Task: estimate the DFT-HSE06 result for the C_{Si}–K_{i} complex in alpha-quartz O2Si (in its lowest form at each charge) (remark: depends on the cell's size; not checked against measurements).
Answer: ΔE_form at ε_vol = -1.5% (hydrostatic), q = +1, E_F at VBM -46 meV, ΔE_form at ε_vol = +1.5% (hydrostatic), q = +1, E_F at VBM 71 meV, strain-induced shift in formation energy under -2% in-plane biaxial strain on (001), q = +1, E_F = E_VBM -9 meV, formation enthalpy change of the defect in charge state +1 with uniaxial loading along [100] to -1% strain, preferred orientation, Fermi energy at the valence-band edge -46 meV and formation enthalpy change of the defect in charge state +1 with uniaxial loading along [100] to +1% strain, preferred orientation, Fermi energy at the valence-band edge 1 meV

Q: What does DFT-HSE06 give for the Al_{Y}–Hf_{Y} complex in C-type O3Y2 (in its lowest form at each charge) (remark: the supercell may bias an open shell's anisotropy; unreliable, as a carrier is only weakly bound; not checked against measurements)?
A: The hydrostatic strain-induced shift in formation energy for charge state q = 0 at ΔV/V = -1.5% is -194 meV, the hydrostatic strain-induced shift in formation energy for charge state q = 0 at ΔV/V = +1.5% is 178 meV, the formation energy shift for q = 0 under -2% in-plane biaxial strain on (001), energetically preferred orientation is -296 meV, the formation energy shift for q = 0 under +2% in-plane biaxial strain on (001), energetically preferred orientation is 222 meV, the change in defect formation energy at -1% strain under uniaxial stress along [110] for charge state 0, most favorable orientation is -113 meV and the change in defect formation energy at +1% strain under uniaxial stress along [110] for charge state 0, most favorable orientation is -22 meV.

Q: What does DFT-HSE06 give for Bi on Si's site next to Ga on Si's site in diamond cubic Si in Fd-3m (in its lowest form at each charge)?
A: The hydrostatic strain-induced shift in formation energy for charge state q = 0 at ΔV/V = -1.5% is 166 meV, the hydrostatic strain-induced shift in formation energy for charge state q = 0 at ΔV/V = +1.5% is -163 meV, the formation energy shift for q = 0 under -2% in-plane biaxial strain on (001), energetically preferred orientation is 274 meV, the formation energy shift for q = 0 under +2% in-plane biaxial strain on (001), energetically preferred orientation is -278 meV, the change in defect formation energy at -1% strain under uniaxial stress along [110] for charge state 0, most favorable orientation is 62 meV and the change in defect formation energy at +1% strain under uniaxial stress along [110] for charge state 0, most favorable orientation is -66 meV.

Q: What does DFT-HSE06 give for Mg on Si's site next to Ti on Si's site in β-Si3N4 in P63/m (in its lowest form at each charge) (remark: not checked against measurements)?
A: The hydrostatic strain-induced shift in formation energy for charge state q = 0 at ΔV/V = -1.5% is 316 meV, the hydrostatic strain-induced shift in formation energy for charge state q = 0 at ΔV/V = +1.5% is -323 meV, the strain-induced shift in formation energy under -2% in-plane biaxial strain on (001), charge state q = 0 is 885 meV, the strain-induced shift in formation energy under +2% in-plane biaxial strain on (001), charge state q = 0 is -1070 meV, the change in defect formation energy at -1% strain under uniaxial stress along [100] for charge state 0, most favorable orientation is 77 meV and the change in defect formation energy at +1% strain under uniaxial stress along [100] for charge state 0, most favorable orientation is -248 meV.

Q: What does DFT-HSE06 give for the Ca_{Ga}–F_{i} complex in hexagonal GaN (in its lowest form at each charge) (remark: not checked against measurements)?
A: The ΔE_form at ε_vol = -1.5% (hydrostatic), q = -2, E_F at VBM is 363 meV, the ΔE_form at ε_vol = +1.5% (hydrostatic), q = -2, E_F at VBM is -357 meV, the strain-induced shift in formation energy under -2% in-plane biaxial strain on (001), q = -2, E_F = E_VBM is 673 meV, the strain-induced shift in formation energy under +2% in-plane biaxial strain on (001), q = -2, E_F = E_VBM is -982 meV, the formation enthalpy change of the defect in charge state -2 with uniaxial loading along [100] to -1% strain, preferred orientation, Fermi energy at the valence-band edge is 24 meV and the formation enthalpy change of the defect in charge state -2 with uniaxial loading along [100] to +1% strain, preferred orientation, Fermi energy at the valence-band edge is -202 meV.

Q: What does DFT-HSE06 give for the W_{Hf}–V_{O} complex in hafnium zirconium oxide HfZrO4 in Pc (an ordered alloy, in its lowest form at each charge) (remark: the spin is unsure; not checked against measurements)?
A: The ΔE_form at ε_vol = -1.5% (hydrostatic), q = +2, E_F at VBM is -111 meV, the ΔE_form at ε_vol = +1.5% (hydrostatic), q = +2, E_F at VBM is 84 meV, the strain-induced shift in formation energy under -2% in-plane biaxial strain on (001), q = +2, E_F = E_VBM is -121 meV, the strain-induced shift in formation energy under +2% in-plane biaxial strain on (001), q = +2, E_F = E_VBM is -30 meV, the ΔE^f (q = +2, E_F = E_v, σ ∥ [100], ε = -1%) is 34 meV and the ΔE^f (q = +2, E_F = E_v, σ ∥ [100], ε = +1%) is -46 meV.

Q: What does DFT-HSE06 give for the Y_{Ge}–Y_{Ge} complex in hexagonal GeO2 (in its lowest form at each charge) (remark: depends on the cell's size; not checked against measurements)?
A: The hydrostatic strain-induced shift in formation energy for charge state q = 0 at ΔV/V = -1.5% is 80 meV, the hydrostatic strain-induced shift in formation energy for charge state q = 0 at ΔV/V = +1.5% is -81 meV, the strain-induced shift in formation energy under -2% in-plane biaxial strain on (001), charge state q = 0 is 126 meV, the strain-induced shift in formation energy under +2% in-plane biaxial strain on (001), charge state q = 0 is -155 meV, the change in defect formation energy at -1% strain under uniaxial stress along [100] for charge state 0, most favorable orientation is -27 meV and the change in defect formation energy at +1% strain under uniaxial stress along [100] for charge state 0, most favorable orientation is -54 meV.

Q: What does DFT-HSE06 give for the Al_{Si}–B_{Si} complex in 3C-CSi in F-43m (in its lowest form at each charge) (remark: not checked against measurements)?
A: The hydrostatic strain-induced shift in formation energy for charge state q = 0 at ΔV/V = -1.5% is -34 meV, the hydrostatic strain-induced shift in formation energy for charge state q = 0 at ΔV/V = +1.5% is 23 meV, the formation energy shift for q = 0 under -2% in-plane biaxial strain on (001), energetically preferred orientation is -238 meV, the formation energy shift for q = 0 under +2% in-plane biaxial strain on (001), energetically preferred orientation is -45 meV, the change in defect formation energy at -1% strain under uniaxial stress along [110] for charge state 0, most favorable orientation is -86 meV and the change in defect formation energy at +1% strain under uniaxial stress along [110] for charge state 0, most favorable orientation is -21 meV.

Q: What does DFT-HSE06 give for a La_{Al} center in corundum (Al2O3) (in its lowest form at each charge) (remark: the supercell may bias an open shell's anisotropy; not checked against measurements)?
A: The ΔE_form at ε_vol = -1.5% (hydrostatic), q = +1, E_F at VBM is 452 meV, the ΔE_form at ε_vol = +1.5% (hydrostatic), q = +1, E_F at VBM is -444 meV, the strain-induced shift in formation energy under -2% in-plane biaxial strain on (001), q = +1, E_F = E_VBM is 1228 meV, the strain-induced shift in formation energy under +2% in-plane biaxial strain on (001), q = +1, E_F = E_VBM is -948 meV, the formation enthalpy change of the defect in charge state +1 with uniaxial loading along [100] to -1% strain, preferred orientation, Fermi energy at the valence-band edge is 187 meV and the formation enthalpy change of the defect in charge state +1 with uniaxial loading along [100] to +1% strain, preferred orientation, Fermi energy at the valence-band edge is -202 meV.

Task: estimate the DFT-HSE06 result for the Te_{Sb}–Zn_{Ga} complex in GaSb-I (in its lowest form at each charge) (remark: not checked against measurements).
Answer: hydrostatic strain-induced shift in formation energy for charge state q = 0 at ΔV/V = -1.5% 9 meV, hydrostatic strain-induced shift in formation energy for charge state q = 0 at ΔV/V = +1.5% -10 meV, formation energy shift for q = 0 under -2% in-plane biaxial strain on (001), energetically preferred orientation 8 meV, formation energy shift for q = 0 under +2% in-plane biaxial strain on (001), energetically preferred orientation -20 meV, change in defect formation energy at -1% strain under uniaxial stress along [110] for charge state 0, most favorable orientation 1 meV and change in defect formation energy at +1% strain under uniaxial stress along [110] for charge state 0, most favorable orientation -5 meV

Task: estimate the DFT-HSE06 result for the Ge_{Al}–Zr_{Al} complex in wurtzite AlN in P6_3mc (in its lowest form at each charge) (remark: not checked against measurements).
Answer: hydrostatic strain-induced shift in formation energy for charge state q = 0 at ΔV/V = -1.5% 299 meV, hydrostatic strain-induced shift in formation energy for charge state q = 0 at ΔV/V = +1.5% -293 meV, strain-induced shift in formation energy under -2% in-plane biaxial strain on (001), charge state q = 0 493 meV, strain-induced shift in formation energy under +2% in-plane biaxial strain on (001), charge state q = 0 -518 meV, change in defect formation energy at -1% strain under uniaxial stress along [100] for charge state 0, most favorable orientation 78 meV and change in defect formation energy at +1% strain under uniaxial stress along [100] for charge state 0, most favorable orientation -107 meV

Task: estimate the DFT-HSE06 result for the N_{O}–N_{O} complex in C-type O3Sc2 (in its lowest form at each charge) (remark: the supercell may bias an open shell's anisotropy; not checked against measurements).
Answer: ΔE_form at ε_vol = -1.5% (hydrostatic), q = +3, E_F at VBM 201 meV, ΔE_form at ε_vol = +1.5% (hydrostatic), q = +3, E_F at VBM -206 meV, formation energy relative to the unstrained crystal at -2% biaxial strain in the (001) plane, most stable orientation, defect charge +3, Fermi energy at the valence band edge 303 meV, formation enthalpy change of the defect in charge state +3 with uniaxial loading along [110] to -1% strain, preferred orientation, Fermi energy at the valence-band edge 27 meV and formation enthalpy change of the defect in charge state +3 with uniaxial loading along [110] to +1% strain, preferred orientation, Fermi energy at the valence-band edge -34 meV